## rock-salt germanium selenide
DFT (LDA) results
energy difference ΔE with respect to the Pmma phase: -139.5 meV per atom

## B2 TiPt
MEAM (force field) results
energy difference ΔE with respect to the Pmma phase: 1.96 meV per atom

## MoPd (Pm-3m)
optB88-vdW results
remark: doubtful: it includes the strain energy of another functional's geometry
energy difference ΔE with respect to the Pmma phase: 476.8 meV per atom